Relaxed structures from a DFT study of In on Zn's site next to N on O's site in ZnO (P63mc)

They can include metastable forms, forms that only their symmetry keeps from distorting, and reference structures, such as a clean host or a free molecule. Many lattices were held, and may come from another functional. Learned potentials proposed many of the starting structures, and made any amorphous part.

A supercell with the defect (1 In, 1 N, 35 O and 35 Zn atoms), relaxed in r2SCAN:
72
Lattice="1.6177 -8.4059 -5.2115 -1.6177 8.4059 -5.2115 9.7063 0 -5.2115" pbc="T T T"
O 8.095 -0.948 -13.67
Zn 9.717 -1.853 -13.023
Zn 8.096 0.911 -13.033
O 6.499 -1.895 -11.058
O 9.724 -1.854 -11.051
O 8.106 0.909 -11.058
O 6.477 3.75 -11.057
O 8.08 6.55 -11.053
O 8.127 -4.66 -11.049
O 4.857 0.921 -11.036
Zn 4.859 -0.98 -10.515
Zn 3.216 1.874 -10.514
Zn 6.498 1.874 -10.513
Zn 6.48 -3.771 -10.441
Zn 9.727 -3.718 -10.421
Zn 1.605 -0.931 -10.412
Zn 8.098 -0.948 -10.414
Zn 4.855 4.654 -10.41
Zn 8.083 4.689 -10.425
O 6.475 -3.756 -8.463
O 3.229 -3.746 -8.453
O 4.854 -1.023 -8.522
O 3.163 1.913 -8.522
O 6.545 1.91 -8.521
O 8.108 -6.533 -8.387
O 9.704 -3.716 -8.447
O 1.633 -0.915 -8.435
O 8.069 -0.929 -8.435
O -0.017 1.88 -8.448
O 4.859 4.635 -8.433
O 1.593 4.672 -8.447
O 8.11 4.692 -8.45
Zn 6.472 -7.484 -7.844
Zn 1.619 -4.672 -7.812
Zn 4.853 -4.659 -7.824
Zn 8.098 -4.66 -7.822
Zn 3.215 -1.904 -7.803
Zn 6.486 -1.917 -7.804
Zn 9.702 -1.856 -7.816
Zn 1.575 0.95 -7.802
In 4.852 0.932 -7.769
Zn 8.127 0.935 -7.802
Zn -0.02 3.741 -7.813
Zn 3.204 3.773 -7.802
Zn 6.512 3.768 -7.802
Zn 1.588 6.537 -7.822
Zn 4.874 6.513 -7.823
O 3.217 -7.482 -5.846
O 1.624 -4.67 -5.841
O 4.854 -4.657 -5.847
O 3.238 -1.887 -5.838
O 6.469 -1.9 -5.835
O 8.106 0.942 -5.838
O 1.601 0.957 -5.838
O -0.019 3.74 -5.841
O 3.212 3.75 -5.837
O 1.587 6.532 -5.845
N 4.856 0.934 -5.722
Zn 1.616 -6.531 -5.209
Zn 3.236 -3.739 -5.208
Zn 1.641 -0.912 -5.227
Zn 4.856 -0.915 -5.172
Zn 8.066 -0.926 -5.227
Zn -0.009 1.877 -5.212
Zn 3.256 1.861 -5.172
Zn 6.456 1.86 -5.173
Zn 1.598 4.668 -5.214
O 4.855 -0.973 -3.174
O 1.604 -0.928 -3.248
O 0.003 1.878 -3.24
O 3.219 1.874 -3.176
Zn 1.605 0.928 -2.609

A supercell with the defect (1 In, 1 N, 35 O and 35 Zn atoms), relaxed in HSE06:
72
Lattice="1.6177 -8.4059 -5.2115 -1.6177 8.4059 -5.2115 9.7063 0 -5.2115" pbc="T T T"
O 8.094 -0.946 -13.667
Zn 9.716 -1.854 -13.025
Zn 8.098 0.915 -13.033
O 6.495 -1.893 -11.056
O 9.721 -1.855 -11.051
O 8.105 0.913 -11.056
O 6.476 3.75 -11.056
O 8.08 6.55 -11.051
O 8.123 -4.66 -11.05
O 4.857 0.922 -11.039
Zn 4.856 -0.975 -10.512
Zn 3.219 1.873 -10.509
Zn 6.495 1.874 -10.51
Zn 6.478 -3.77 -10.44
Zn 9.723 -3.719 -10.422
Zn 1.606 -0.93 -10.415
Zn 8.096 -0.946 -10.417
Zn 4.855 4.657 -10.413
Zn 8.084 4.688 -10.426
O 6.474 -3.755 -8.461
O 3.23 -3.745 -8.451
O 4.853 -1.01 -8.516
O 3.175 1.906 -8.515
O 6.535 1.903 -8.515
O 8.11 -6.532 -8.388
O 9.704 -3.718 -8.446
O 1.632 -0.917 -8.435
O 8.07 -0.929 -8.436
O -0.013 1.878 -8.448
O 4.859 4.638 -8.434
O 1.596 4.671 -8.447
O 8.108 4.69 -8.449
Zn 6.474 -7.482 -7.851
Zn 1.619 -4.672 -7.813
Zn 4.852 -4.662 -7.822
Zn 8.097 -4.661 -7.823
Zn 3.216 -1.903 -7.805
Zn 6.486 -1.915 -7.806
Zn 9.701 -1.857 -7.816
Zn 1.578 0.947 -7.804
In 4.854 0.931 -7.763
Zn 8.126 0.934 -7.805
Zn -0.018 3.74 -7.815
Zn 3.207 3.771 -7.805
Zn 6.508 3.767 -7.804
Zn 1.59 6.535 -7.822
Zn 4.872 6.516 -7.821
O 3.219 -7.48 -5.844
O 1.622 -4.669 -5.841
O 4.854 -4.658 -5.844
O 3.235 -1.887 -5.838
O 6.47 -1.898 -5.837
O 8.107 0.942 -5.839
O 1.601 0.954 -5.839
O -0.018 3.74 -5.841
O 3.212 3.75 -5.838
O 1.588 6.532 -5.844
N 4.856 0.933 -5.73
Zn 1.617 -6.53 -5.211
Zn 3.235 -3.739 -5.21
Zn 1.638 -0.914 -5.225
Zn 4.855 -0.916 -5.175
Zn 8.067 -0.926 -5.226
Zn -0.006 1.877 -5.213
Zn 3.256 1.86 -5.176
Zn 6.457 1.858 -5.176
Zn 1.6 4.668 -5.214
O 4.854 -0.973 -3.175
O 1.605 -0.929 -3.245
O 0.003 1.877 -3.239
O 3.219 1.873 -3.177
Zn 1.606 0.929 -2.609

A supercell with the defect (1 In, 1 N, 35 O and 35 Zn atoms), relaxed in PBEsol:
72
Lattice="1.6177 -8.4059 -5.2115 -1.6177 8.4059 -5.2115 9.7063 0 -5.2115" pbc="T T T"
O 8.094 -0.946 -13.669
Zn 9.716 -1.853 -13.023
Zn 8.096 0.914 -13.033
O 6.498 -1.894 -11.058
O 9.723 -1.854 -11.051
O 8.105 0.912 -11.058
O 6.476 3.751 -11.058
O 8.081 6.55 -11.052
O 8.125 -4.66 -11.048
O 4.857 0.922 -11.037
Zn 4.858 -0.979 -10.513
Zn 3.217 1.874 -10.51
Zn 6.497 1.875 -10.51
Zn 6.479 -3.77 -10.439
Zn 9.725 -3.717 -10.421
Zn 1.606 -0.93 -10.413
Zn 8.096 -0.946 -10.415
Zn 4.855 4.656 -10.411
Zn 8.085 4.689 -10.425
O 6.474 -3.756 -8.463
O 3.228 -3.747 -8.452
O 4.854 -1.027 -8.522
O 3.16 1.915 -8.521
O 6.548 1.912 -8.52
O 8.108 4.691 -8.45
O 8.107 -6.534 -8.392
O 9.704 -3.718 -8.447
O 1.633 -0.917 -8.436
O 8.071 -0.93 -8.437
O -0.016 1.879 -8.449
O 4.858 4.638 -8.435
O 1.594 4.672 -8.448
Zn 6.473 -7.482 -7.842
Zn 1.617 -4.673 -7.811
Zn 4.852 -4.661 -7.823
Zn 8.097 -4.662 -7.822
Zn 3.215 -1.905 -7.801
Zn 6.488 -1.917 -7.802
Zn 9.702 -1.857 -7.814
Zn 1.575 0.946 -7.801
In 4.852 0.931 -7.769
Zn 8.127 0.933 -7.801
Zn -0.019 3.74 -7.813
Zn 3.205 3.774 -7.801
Zn 6.508 3.77 -7.801
Zn 1.59 6.537 -7.822
Zn 4.872 6.516 -7.822
O 3.218 -7.481 -5.846
O 1.623 -4.67 -5.841
O 4.855 -4.657 -5.847
O 3.238 -1.886 -5.837
O 6.47 -1.898 -5.835
O 8.106 0.942 -5.838
O 1.602 0.955 -5.838
O -0.018 3.74 -5.841
O 3.212 3.749 -5.837
O 1.588 6.532 -5.846
N 4.856 0.934 -5.72
Zn 1.617 -6.53 -5.21
Zn 3.236 -3.739 -5.209
Zn 1.64 -0.914 -5.224
Zn 4.856 -0.912 -5.176
Zn 8.068 -0.925 -5.224
Zn -0.008 1.876 -5.212
Zn 3.258 1.859 -5.176
Zn 6.454 1.858 -5.177
Zn 1.599 4.669 -5.213
O 4.855 -0.97 -3.179
O 1.605 -0.929 -3.247
O 0.003 1.876 -3.24
O 3.22 1.872 -3.181
Zn 1.606 0.928 -2.609

A supercell with the defect (1 In, 1 N, 35 O and 35 Zn atoms), relaxed in RPBE:
72
Lattice="1.6177 -8.4059 -5.2115 -1.6177 8.4059 -5.2115 9.7063 0 -5.2115" pbc="T T T"
O 8.095 -0.95 -13.673
Zn 9.719 -1.85 -13.023
Zn 8.099 0.908 -13.034
O 6.502 -1.9 -11.058
O 9.726 -1.85 -11.05
O 8.107 0.906 -11.058
O 6.476 3.753 -11.058
O 8.079 6.554 -11.051
O 8.132 -4.663 -11.046
O 4.858 0.917 -11.038
Zn 4.859 -0.984 -10.521
Zn 3.219 1.871 -10.52
Zn 6.496 1.874 -10.52
Zn 6.48 -3.778 -10.445
Zn 9.73 -3.713 -10.421
Zn 1.604 -0.929 -10.409
Zn 8.096 -0.95 -10.41
Zn 4.856 4.652 -10.405
Zn 8.082 4.693 -10.424
O 6.474 -3.756 -8.467
O 3.228 -3.746 -8.452
O 4.854 -1.023 -8.528
O 3.164 1.913 -8.528
O 6.544 1.911 -8.528
O 8.109 -6.533 -8.386
O 9.703 -3.713 -8.447
O 1.637 -0.913 -8.432
O 8.065 -0.928 -8.433
O -0.016 1.88 -8.448
O 4.859 4.63 -8.43
O 1.592 4.67 -8.446
O 8.109 4.694 -8.449
Zn 6.474 -7.486 -7.846
Zn 1.618 -4.671 -7.811
Zn 4.852 -4.659 -7.824
Zn 8.097 -4.658 -7.824
Zn 3.22 -1.902 -7.8
Zn 6.482 -1.918 -7.801
Zn 9.699 -1.852 -7.814
In 4.853 0.931 -7.767
Zn 8.121 0.936 -7.801
Zn 1.579 0.952 -7.8
Zn -0.023 3.741 -7.812
Zn 3.203 3.769 -7.801
Zn 6.513 3.764 -7.8
Zn 1.585 6.536 -7.823
Zn 4.877 6.509 -7.824
O 3.215 -7.482 -5.846
O 1.625 -4.668 -5.84
O 4.856 -4.656 -5.847
O 3.242 -1.886 -5.835
O 6.465 -1.901 -5.833
O 8.103 0.946 -5.836
O 1.604 0.962 -5.836
O -0.022 3.741 -5.84
O 3.209 3.747 -5.835
O 1.583 6.532 -5.846
N 4.857 0.935 -5.72
Zn 1.617 -6.528 -5.209
Zn 3.238 -3.74 -5.207
Zn 1.645 -0.908 -5.229
Zn 4.858 -0.912 -5.172
Zn 8.062 -0.923 -5.23
Zn -0.011 1.878 -5.212
Zn 3.259 1.86 -5.172
Zn 6.455 1.859 -5.172
Zn 1.596 4.669 -5.213
O 1.602 -0.928 -3.251
O 4.856 -0.977 -3.174
O 0 1.878 -3.24
O 3.219 1.872 -3.175
Zn 1.601 0.928 -2.61
